{"formula": "MgY₂Te₄", "sg": "C2/m, #12", "case": "(110) surface plane, 12.2-Å-thick slab", "xc": "HISS", "calculated lowest direct band-gap energy E_dir [eV]": 2.501}
{"formula": "GaAl₂As₃", "sg": "Cmc2₁, #36", "xc": "HSE06", "calculated lowest direct band-gap energy E_dir [eV]": 2.123}